Cu₂CdO₃ (space group No. 59) / DFT (r2SCAN) / electron density-of-states effective mass 7.2 m_0 / conduction-band effective DOS at 300 K 4.8e+20 cm⁻³ / E(next same-spin CB) − E(lowest CB) 0.00 eV / hole eff. mass 1.3 m_0 / density of states effective mass of holes 8.8 m_0 / effective valence band density of states (300 K) 6.6e+20 cm⁻³